Calculated properties

Calculations on InRhSm (P-62m) with DFT-r2SCAN yield a mean ε2 of the transitions between bands from 800 to 2500 nm of 43.6, a mean absorption of a small sphere in water from 700 to 1350 nm of 6.6 μm² per μm³ and a mean absorption of a small sphere in water from 400 to 700 nm of 14.9 μm² per μm³.
Calculations on Ga5La3O12 (100) (C2) with DFT-r2SCAN yield a surface energy of 1.36 J/m2.